{"formula": "an O vacancy with added 2 H near the interface of amorphous Al2O3 on amorphous InGaZnO4", "case": "1.5 Å into the amorphous InGaZnO4 from interface 1", "xc": "HSE06", "remark": "one site in one model; shallow levels aren't counted; the passivant doesn't stay bonded at the defect; includes a wider rearrangement of the stack", "stable charge state q at E_F = E_V (amorphous InGaZnO4) [e]": 4, "charge state of lowest formation energy at the conduction band minimum of amorphous InGaZnO4 [e]": 2}
{"formula": "O interstitial near the amorphous SiO2/amorphous InGaZnO4 interface", "case": "2.9 Å into the amorphous InGaZnO4 from interface 2, bonded to 2 O + 1 Zn at charge +2, bonded to 1 In + 1 Si + 2 Zn at charge -2", "xc": "r²SCAN", "remark": "one site in one model; shallow levels aren't counted; includes a wider rearrangement of the stack; its depth differs with its charge", "stable charge state q at E_F = E_V (amorphous InGaZnO4) [e]": 1, "charge state of lowest formation energy at the conduction band minimum of amorphous InGaZnO4 [e]": -2}